Simulation summary

Formula & System & Functional & Remark & Mg 2p3/2 XPS binding energy referred to the vacuum level of the surface before adsorption and calibrated to a single measured peak [eV] \\
\hline
pristine MgO(100) & surface Mg atom (bonded to 5 O, and to Cl of the adsorbate; 0.3 Å above the adsorbate-free surface's top heavy atom) beside reacted SiMe3Cl (split into C3H9Si (on O) and Cl (on Mg)), adsorption density 0.71 nm⁻² & PBEsol ΔSCF on r²SCAN+rVV10 geometries & its lab check passed, but had no case like this; its calibration, in a metal, may not carry over; other products may be lower & 53.27 \\